First-principles data

Within a collision-limit estimate on r2SCAN-D4//PBE0-D3(BJ) with Lindemann falloff, the gas-phase reaction Al(N(CH3)2)2(dmap) → Al(N(CH3)2)(dmap) + N(CH3)2 (dmap: 1-dimethylamino-2-propoxide) (remark: not checked against measurements) is found to have a log₁₀ kub (s⁻¹), upper bound at T = 300 °C and p(N2) = 100 Pa of -12.8. (CH3)3CNH2_ads on molybdenum (321) was studied in detailed balance with unit sticking on r2SCAN+rVV10//rev-vdW-DF2 (remark: the same calculation in rev-vdW-DF2 missed its lab check on binding energies), where its base-10 logarithm of the desorption rate constant in s⁻¹ at 200 °C equals -0.6, its base-10 logarithm of the desorption rate constant in s⁻¹ at 300 °C equals 2.5 and its base-10 logarithm of the desorption rate constant in s⁻¹ at 400 °C equals 4.6. Within r²SCAN, an O atom (bonded to 3 Ga; 2.67 Å from the defect) at an O vacancy holding one H (charge -1; as H on metal; the missing O was bonded to 4 Ga; nearest metals Ga at 1.2 Å, Ga at 1.5 Å, Ga at 3.2 Å, Ga at 3.4 Å and Ga at 3.4 Å) in Ga2O3 in the amorphous state (remark: such values missed their lab check; a learned potential made the glass; metals trap two of the electrons, and in HSE06 such forms are almost never as stable as charge +1) is found to have a ¹⁷O quadrupolar coupling constant C_Q of 7.40 MHz and an asymmetry ηQ of the quadrupole coupling tensor of 0.14. The reaction Si-N + NH3 → Si-NH2 + H-N of one molecule with one Si-N bond in amorphous Si2N2O (at one 1.87 Å bond picked for a low product, with the attacked Si bonded to 1 O and 3 N, and the leaving N to 3 Si at angles of 89° and 153° to the bond) was studied in PBE0-D3(BJ) on r2SCAN+rVV10 geometries (remark: barely checked against measurements; a learned potential made the glass; probably about 0.2 eV too low, to judge by coupled cluster on molecules; the highest of 2 saddles), where its ΔE‡ (relative to the separated gas molecule and glass) equals 0.48 eV and its energy barrier relative to the most stable pre-reaction complex at the bond equals 1.08 eV. Within DD-r2SCAN, Cl_O in cubic yttrium oxide in Ia-3 (global-minimum configuration found for each charge state) (remark: not checked against measurements) is found to have an Ω_rel at q = 0 of 13.8 Å^3. Within ωB97M-V/SMD//B3LYP-D4, the oxidation of Si(GeH3)(OH)2–GeH3 (SiGe model cluster) at the Si–Ge bond by CH3COOOH(aq) (microsolvated by 3 additional H2O, c(etchant) = 1 mol/L, oxidation in multiple steps) (remark: this method missed its lab check) is found to have a ΔG of the reactant complex vs. separated reactants (25 °C) of 15.3 kJ/mol, a ΔG‡(TS1) relative to separated reactants (Si–O formation + 2 H transfers, 25 °C) of 73.5 kJ/mol, a Gibbs free energy of the intermediate (adduct) relative to the separated reactants at 25 °C of 68.8 kJ/mol, a free energy of the second transition state (formation of the Ge-O bond with cleavage of the Si-Ge and O-O bonds) with respect to the isolated reactants at 25 °C of 70.3 kJ/mol and a free energy of the product complex with respect to the isolated reactants at 25 °C of -458.2 kJ/mol. An O atom (in C2H6AlO3; bonded to C and O; accepting an H bond from O) of the adsorbed product of the step O-AlMe2* + O3 → O-AlMe(OOOMe)* (earlier: AlMe3 monomer binds at O-H and loses Me as CH4) on hydroxyl-terminated α-Al2O3(0001) at a bridging OH coverage of 15.3 nm⁻² (0.73 nm⁻² coverage) was studied in r2SCAN on r2SCAN+rVV10 geometries (remark: the product may have lower forms), where its net Bader charge of the oxygen atom in the ground state equals -0.63 e. A free-standing 1.09 nm thick (110) film of Ir in Fm-3m (8 atomic layers, with 9.5 N atoms/nm² adsorbed in an ordered layer on the top face) was studied in RPBE on rescaled r2SCAN geometries (remark: this method missed its lab check on elements' work functions), where its work function Φ averaged over both faces equals 5.03 eV. the gas-phase reaction Bi(NMe2)3 + NH3 → Bi(NH2)(NMe2)2 + HNMe2 was studied in transition-state theory on ωB97M-V//PBE0-D3(BJ) (remark: not checked against measurements; the barrier from the reactants' complex may be much higher), where its log10(k_obs/s⁻¹) under pseudo-first-order conditions, 100 Pa co-reactant, 200 °C equals -4.2, its log10(k_obs/s⁻¹) under pseudo-first-order conditions, 100 Pa co-reactant, 300 °C equals -3.0 and its log10(k_obs/s⁻¹) under pseudo-first-order conditions, 100 Pa co-reactant, 400 °C equals -2.1. Within r²SCAN, interstitial F at the coincidence interface of tetragonal MoSi2(110) with β-Si3N4(0001) (one solute atom per 0.53 nm², matched at 3:1 surface cells, rotated by 29.9°, Si3N4 strained by 3.1% and 2.8%) (remark: not checked against measurements; an idealized interface, with no sites tried inside the Si3N4; the fracture surfaces are metastable; includes a transfer of charge that parted faces wouldn't have) is found to have a free-surface segregation energy from an interstitial site in bulk MoSi2 (negative if bound), solute on the Si3N4 fracture surface of -6.96 eV. Sr2TiO4 in the Ruddlesden-Popper structure with potassium on strontium sites and tantalum on titanium sites (1 K and 1 Ta in 4 formula units) (lowest arrangement found, stress-free, space group Pmm2, the ideal Ruddlesden-Popper cell's axes a ≤ b, single domain at 0 K and fixed strain) was studied in LDA (remark: the same calculation in r2SCAN+rVV10 missed its lab check), where its ΔD/(ε0 ΔE) along b between E = ±1 MV/cm equals 78.4, its P(1 MV/cm) − P(0) along b equals 6.86 μC cm⁻² and its ESD at 1 MV/cm along b equals 3.22 J/cm³. the aqueous cleavage of the Si-Sn bond of SiH3-SnH3 (a cluster model of SiGeSn) by HF2⁻ (3 further explicit waters, etchant at 1 mol/L, associative path) was studied in DLPNO-CCSD(T)/CBS//B3LYP-D4 plus ωB97M-V/SMD solvation (remark: this method missed its lab check; the change with temperature is unreliable), where its log10 of the per-bond transition state theory rate in s⁻¹ at 80 °C in 1 M etchant equals 2.0. the formation of [SiF6]²⁻ from [SiF5(H2O)]⁻ and F⁻ with loss of H2O in aqueous solution was studied in DLPNO-CCSD(T)/CBS//B3LYP-D4 plus ωB97M-V/SMD solvation with no outer waters (remark: the same calculation in ωB97M-V/SMD missed its lab check; the method's mean absolute error on like measurements is 9.5 log units), where its log10 of the stability constant at 25 °C equals 16.4. the formation of Si(OH)(ONH2)(SiH3)2 and SiH4 from NH2OH and Si(OH)(SiH3)3 in aqueous solution (undissociated solutes at 1 mol L⁻¹ in pure water, no explicit solvent molecules) was studied in LC-ωPBE-D3(BJ)/SMD//B3LYP-D4 (remark: checked against only a few measurements), where its reaction Gibbs energy ΔrG at 25 °C equals -75.7 kJ/mol. the unimolecular decomposition of the isolated Ru(CO)(PF3) cation to Ru(PF3) + CO⁺ was studied in ωB97M-V//ωB97X-D3(BJ) (remark: not checked against measurements), where its 0 K dissociation energy equals 8.62 eV. An In atom (neighbours O at 2.09, 2.09, 2.21 and 2.27 Å; nearest metal In at 3.10 Å; 1.9 Å from the defect) with the most spin in its sphere at an O vacancy (charge +1; the missing O was bonded to 2 In and 1 Zn; nearest metals In at 1.9 Å, In at 2.2 Å, Zn at 2.5 Å, Ga at 3.4 Å and Ga at 3.6 Å) in InGaZnO4 in the amorphous state was studied in HSE06 on r2SCAN geometries (remark: a learned potential made the glass; this form is never the stable one in HSE06), where its s-projected atomic spin population (PAW sphere) equals 0.132 electrons, its p-projected spin density integrated over the atomic PAW sphere equals 0.071 electrons and its local d spin magnetization in the PAW sphere equals 0.004 electrons.